Computed values

Task: estimate the r2SCAN meta-GGA result for NbTi4SiSb2 (space group I4/mcm).
Answer: states at the Fermi level per eV per atom of its element (Ti 3d) 1.18, states at the Fermi level per eV per atom of its element (Nb 4d) 0.69, states at the Fermi level per eV per atom of its element (Si 3p) 0.073, states at the Fermi level per eV per atom of its element (Sb 5s) 0.011 and states at the Fermi level per eV per atom of its element (Sb 5p) 0.088

Task: estimate the r2SCAN+U result for ZrNi4Cu3O12 (space group Im-3).
Answer: states at the Fermi level per eV per atom of its element (Cu 3d) 0.13, states at the Fermi level per eV per atom of its element (Ni 3d) 0.18, states at the Fermi level per eV per atom of its element (Zr 4d) 0.023 and states at the Fermi level per eV per atom of its element (O 2p) 0.18

Q: What does r2SCAN meta-GGA give for Ti6GaSn2 (space group P-62m)?
A: The states at the Fermi level per eV per atom of its element (Ti 3d) is 0.95, the states at the Fermi level per eV per atom of its element (Ga 4s) is 0.007, the states at the Fermi level per eV per atom of its element (Ga 4p) is 0.073, the states at the Fermi level per eV per atom of its element (Sn 5s) is 0.006 and the states at the Fermi level per eV per atom of its element (Sn 5p) is 0.10.

Task: estimate the r2SCAN meta-GGA result for Cr3Pd12In (space group P4/mmm).
Answer: states at the Fermi level per eV per atom of its element (Cr 3d) 1.63, states at the Fermi level per eV per atom of its element (Pd 4d) 1.00, states at the Fermi level per eV per atom of its element (In 5s) 0.10 and states at the Fermi level per eV per atom of its element (In 5p) 0.19

Q: What does r2SCAN meta-GGA give for AuHf3C (space group Pm-3m)?
A: The states at the Fermi level per eV per atom of its element (Hf 5d) is 0.47, the states at the Fermi level per eV per atom of its element (Au 5d) is 0.17 and the states at the Fermi level per eV per atom of its element (C 2p) is 0.067.

Task: estimate the r2SCAN meta-GGA result for ZnY4Sb (space group F-43m).
Answer: states at the Fermi level per eV per atom of its element (Y 4d) 0.86, states at the Fermi level per eV per atom of its element (Zn 3d) 0.019, states at the Fermi level per eV per atom of its element (Sb 5s) 0.005 and states at the Fermi level per eV per atom of its element (Sb 5p) 0.059

Task: estimate the r2SCAN+rVV10 result for Y4Sb2TeSe (space group P2/m).
Answer: states at the Fermi level per eV per atom of its element (Y 4d) 0.62, states at the Fermi level per eV per atom of its element (Sb 5s) 0.004, states at the Fermi level per eV per atom of its element (Sb 5p) 0.093, states at the Fermi level per eV per atom of its element (Te 5s) 0.005, states at the Fermi level per eV per atom of its element (Te 5p) 0.078 and states at the Fermi level per eV per atom of its element (Se 4p) 0.065

Task: estimate the r2SCAN meta-GGA result for V4P2N (space group Pbam).
Answer: states at the Fermi level per eV per atom of its element (V 3d) 0.97, states at the Fermi level per eV per atom of its element (P 3p) 0.077 and states at the Fermi level per eV per atom of its element (N 2p) 0.080

Q: What does r2SCAN meta-GGA give for koutekite (Cu5As2)?
A: The states at the Fermi level per eV per atom of its element (Cu 3d) is 0.13, the states at the Fermi level per eV per atom of its element (As 4s) is 0.041 and the states at the Fermi level per eV per atom of its element (As 4p) is 0.52.

Q: What does r2SCAN meta-GGA give for Pd6ScY (space group P4/mmm)?
A: The states at the Fermi level per eV per atom of its element (Y 4d) is 0.37, the states at the Fermi level per eV per atom of its element (Sc 3d) is 0.33 and the states at the Fermi level per eV per atom of its element (Pd 4d) is 0.35.

Task: estimate the r2SCAN meta-GGA result for Mo8WNb2 (space group C2/m).
Answer: states at the Fermi level per eV per atom of its element (Nb 4d) 0.39, states at the Fermi level per eV per atom of its element (W 5d) 0.32 and states at the Fermi level per eV per atom of its element (Mo 4d) 0.42

Task: estimate the r2SCAN meta-GGA result for Ni2ZrY (space group P21/m).
Answer: states at the Fermi level per eV per atom of its element (Y 4d) 0.70, states at the Fermi level per eV per atom of its element (Zr 4d) 0.91 and states at the Fermi level per eV per atom of its element (Ni 3d) 0.28